Calculated properties

| Formula | Symmetry | System | Functional | Remark | Result |
|---|---|---|---|---|---|
| tetragonal barium titanate | - | interstitial K (Kᵢ) | r²SCAN with HSE06 band edges + a hydrogenic model with r²SCAN's band mass | the perfect host is probably unstable at 0 K; a lower state may be missing; the host's gap is unsure | transition level above valence band (+1/0) 3.31 eV; transition level below conduction band (+1/0) 0.00 eV |
| monoclinic hafnium oxide | - | Ti atom occupying a Hf lattice site paired with a Mg atom occupying a Hf lattice site (TiHf–MgHf), net spin 1 μB at charge -1 and 0 μB at charge -2 | HISS | one charge is never the lowest (negative U); this method missed its lab check | transition level above valence band (-1/-2) 1.61 eV; transition level below conduction band (-1/-2) 4.96 eV |
| HZO | Pc | Sc atom occupying a Hf lattice site paired with a La atom occupying a Zr lattice site (ScHf–LaZr), an ordered alloy, in its lowest form at each charge | r2SCAN meta-GGA | the pair may not be bound; its two charges lie on unlike sites or axes; not checked against measurements | transition level above valence band (0/-2) 0.47 eV; pressure coefficient of the transition level's height above the valence band (0/-2) 5 meV/GPa; pressure coefficient of the transition level's depth below the conduction band (0/-2) 8 meV/GPa |